Computed values

CuBeS2 (P-4m2) / r²SCAN+rVV10 / formation energy per atom -0.73 eV atom⁻¹
K2RhTe2 (Immm) / r²SCAN+rVV10 / formation energy per atom -0.76 eV atom⁻¹
RbPdAuCl4 (P-1) / r²SCAN+rVV10 / formation energy per atom -1.06 eV atom⁻¹
Cs2RbInO3 (C2/m) / r²SCAN+rVV10 / formation energy per atom -1.59 eV atom⁻¹